{"compound": "amorphous HfO₂ carrying chemisorbed O-Ru(C₆H₆)(chd·H)* (from Ru(C₆H₆)(chd) + O-H*, H added to chd), 6.7 OH per nm²", "system": "reaction Ru(C6H6)(chd·H)* + H2 → Ru(chd·H)(H2)* + C6H6 (with the co-reactant's H-H bond parted), 1.19 nm² supercell, gas pressure 10 Pa", "method": "transition-state theory on optB88-vdW//r2SCAN+rVV10", "remark": "not checked against measurements; a lower path may exist; a structure isn't fully relaxed; one patch of a glass that a learned potential made; the saddle may be that of another motion; with estimated vibrations", "log10 of the rate constant of the reaction from the adsorbed state in s⁻¹ (250 °C)": -1.9}
{"compound": "a-SiO₂ with a surface OH coverage of 4.1 per nm²", "system": "GaCl3 adsorbed on a full inhibitor layer of (dimethylamino)trimethylsilane (bound by SiMe3(NMe2) + H* → SiC3H9* + C2H7N; 2.8 per nm²), less one molecule per cell,, 1.45 nm² supercell, gas pressure 10 Pa", "method": "transition-state theory on ωB97M-V//r2SCAN+rVV10", "remark": "not checked against measurements; one patch of a glass that a learned potential made; the slab has a lower form; with estimated vibrations", "log10 of the equilibrium fractional coverage by the intact molecule, ignoring reactions (250 °C)": -2.8}
{"compound": "bare (0001) face of ruthenium", "system": "bis(ethylcyclopentadienyl)ruthenium adsorbed on a full inhibitor layer of 1-octanethiol (bound by OctSH → C8H17S* + ½ H2; 5.7 per nm²), slab cell with a surface area of 1.57 nm²", "method": "r2SCAN+rVV10", "remark": "not checked against measurements", "molecular adsorption energy (negative if bound) [eV]": -0.45}
{"compound": "bare (110) face of tungsten", "system": "reaction [C4H9S]* + ZrCp(NMe2)3 → NMe2* + [C4H9S]Zr(C5H5)(NMe2)2 (ZrCp(NMe2)3 = (cyclopentadienyl)tris(dimethylamido)zirconium) at a full inhibitor layer of butanethiol (bound by BuSH → C4H9S* + ½ H2; 6.1 per nm²), slab cell with a surface area of 1.48 nm²", "method": "optB88-vdW//r2SCAN+rVV10", "remark": "not checked against measurements; an inhibitor lifts off the surface, over an unknown barrier; from a constrained structure, not a true saddle", "transition-state energy (relative to the separated reactants) [eV]": 8.00, "activation barrier (from the adsorbed state) [eV]": 8.69}
{"compound": "TiN(111) terminated by a full O overlayer where the next N plane would sit, with one H per three O", "system": "reaction Ru(cymene)(chd) → C16H21Ru* + H* (by C-H scission; Ru(cymene)(chd) = (1,3-cyclohexadiene)(p-cymene)ruthenium), slab cell with a surface area of 0.93 nm²", "method": "r2SCAN+rVV10", "remark": "crowded by its periodic images", "H-O distance at the transition state (a bond that the reaction forms) [Å]": 0.96, "C-O distance at the transition state (a bond that the reaction forms) [Å]": 1.95, "C-H distance at the transition state (a bond that the reaction breaks) [Å]": 2.76, "lower bound on the transition state's imaginary frequency [cm-1]": 351}
{"compound": "bare (111) face of copper", "system": "reaction [C3H6Cl2Si]H* + RuO4 → [C3H6Cl2Si]ORuO2(OH)* at a full inhibitor layer of trichloro(propyl)silane (bound by Si(nPr)Cl3 → SiC3H7Cl2* + Cl*; 2.0 per nm²), 1.48 nm² supercell, gas pressure 10 Pa", "method": "transition-state theory on rev-vdW-DF2//r2SCAN+rVV10", "remark": "not checked against measurements; an unconfirmed saddle; with estimated vibrations", "log10 of the rate constant of the reaction from the adsorbed state in s⁻¹ (250 °C)": 1.2}